We ran r2SCAN+rVV10 on an O atom (in C6H15O3Si; bonded to C and Si; one of 2 alike) of the adsorbed product of the step O-H* + Si(OEt)4 → O-Si(OEt)3* + EtOH on SiO₂ (amorphous, 4.1 surface OH per nm²) (adsorbate coverage of 0.69 per nm²) (remark: one small patch, and a learned potential made the glass; the surface is metastable, as it has a lower form; the product may have lower forms) and found that its bond distance R(O–C) is 1.44 Å, its bond distance R(O–Si) is 1.62 Å and its vertical distance above the highest heavy atom of the adsorbate-free surface is 1.5 Å.

We ran r2SCAN on an In atom (bonded to 5 O; 3.31 Å from the defect) at interstitial H (charge +1; as a hydroxyl; nearest metals Zn at 2.4 Å, Zn at 2.5 Å, Zn at 2.6 Å, In at 2.7 Å and Zn at 2.9 Å) in glassy InGaZnO₄ (remark: such values missed their lab check, which had only other elements; a learned potential made the glass; includes a lasting rearrangement of the glass) and found that its indium-115 quadrupolar coupling C_Q is 181 MHz and its quadrupolar asymmetry parameter η_Q is 0.53.

When thermal ALD of Mo on Mo(110) from MoHCp(CO)3, then H2O (doses: 10 Pa for 2 s then 100 Pa for 10 s, with 5 s purges) is calculated with a mean-field microkinetic model on optB88-vdW//rev-vdW-DF2 (worse than guessing on published processes) (remark: this model missed its lab check; the model has no sink for the precursor's carbon, so any that stays limits growth; saturation is unsure, as dense layers rebuild the surface; self-limited growth, with solid MoC favoured), the net areal density of Mo atoms added per cycle at 400 °C is 1.3 atoms/nm².

We ran ωB97M-V//ωB97X-D3(BJ) on the gas-phase dissociation Mo(EtCp)(CO)⁻ → Mo(CO)⁻ + EtCp (remark: not checked against measurements; a ground state's spin is unsure; spin-contaminated) and found that its ΔE of dissociation at 0 K is 3.93 eV.

We ran HSE06 on platinum adatom on a single layer of InSe in vacuum, with no substrate (remark: a hybrid suits the metal reservoir poorly; not checked against measurements) and found that its formation enthalpy of the neutral defect with respect to fcc Pt is 1.33 eV.

When the reaction [C6H13S]* + Hf(NMe2)4 → NMe2* + [C6H13S]Hf(NMe2)3 (Hf(NMe2)4 = tetrakis(dimethylamido)hafnium) at a full inhibitor layer of hexanethiol (bound by HexSH → C6H13S* + ½ H2; 6.1 per nm²) on clean (111) surface of copper (cell footprint 1.48 nm², gas pressure set to 10 Pa) is calculated with transition-state theory on rev-vdW-DF2//r2SCAN+rVV10 (remark: not checked against measurements; a surface atom is drawn up, over an unknown barrier; an inhibitor lifts off the surface, over an unknown barrier; from a constrained structure, not a true saddle; the final products' energy is unknown; with estimated vibrations), the log10 of net reaction events per site per second at 150 °C, disregarding competing reactions is -41.9, the log10 of net reaction events per site per second at 250 °C, disregarding competing reactions is -34.9 and the log10 of net reaction events per site per second at 350 °C, disregarding competing reactions is -30.1.

When an N atom (bonded to N, and to Ru of the surface) of intact adsorbed N2 on Ru(0001) slab with an ordered (2×2) overlayer of O adatoms in threefold hcp positions (¼ monolayer) (adsorbate coverage of 0.99 per nm²) is calculated with r2SCAN ΔSCF on r2SCAN+rVV10 geometries, the nitrogen 1s electron binding energy below the Fermi level after calibration against a single experimental peak is 400.29 eV.

We ran HSE06 (relaxed in HSE06) on an interstitial O2 molecule in amorphous In-Ga-Zn oxide (In:Ga:Zn = 2:1:2) (at a site beside a void where it rests at charge 0 as a triplet O2 molecule, with O bonded to Zn at 2.45 Å, and O bonded to no metal) (remark: a learned potential made the glass; not checked against measurements, and a related check on crystals missed; one site in one model) and found that its E_CBM - E(-/2-) is 0.27 eV.

When diffusion of the As_N-Vac_N complex in TiN (path: the lowest for long-range travel) is calculated with r2SCAN (remark: a rival form or path lies close; not checked against measurements), the lowest principal value of the elastic dipole difference, saddle point minus orientation-averaged ground state (positive = expansive) is 4.9 eV, the ΔP_2 (ΔP_1 ≤ ΔP_2 ≤ ΔP_3), principal values of the saddle-point elastic dipole minus the orientation-averaged ground-state dipole, positive = expansive is 9.1 eV and the ΔP_max, largest principal elastic dipole of the transition state after subtracting the orientation-averaged ground-state dipole (positive for dilatation of the crystal) is 23.2 eV.

When the reaction H(g) + H* → H2(g) (abstraction by a radical) at a surface N adatom on H-covered GaN(0001)-2×2 with N adatoms (1.05 nm² cell) is calculated with r2SCAN+rVV10 (remark: not checked against measurements), the adsorption energy before reaction (negative if bound) is -0.05 eV, the reaction energy ΔE, separated reactants → separated products is 0.18 eV, the ΔE_rxn from the separated reactants to the adsorbed products, prior to desorption is 0.13 eV and the desorption energy of the gaseous product is 0.05 eV.

We ran r2SCAN + T-matrix and Boltzmann transport on substitutional rhenium on the germanium site in zinc-blende GeSi (ordered model, q = -1, n_def = 1×10²⁰ cm⁻³, without phonon-carrier scattering) (remark: this method missed its lab check on dopants that give free carriers; the real, disordered material conducts heat much less well) and found that its lattice thermal conductivity at room temperature with defect scattering from the mass difference only is 48.3 W/m-K and its lattice thermal conductivity at room temperature with defect scattering from force-constant changes only is 91.0 W/m-K.

When a hafnium vacancy defect in m-HfO₂ (net magnetization 1 μB (q = -3), 0 μB (q = -4)) is calculated with HISS (remark: one charge is never the lowest (negative U); the host also self-traps holes; such barriers missed their lab check, and real ones can be far lower), the hole capture barrier from Marcus theory (initial charge state -4) is 0.11 eV.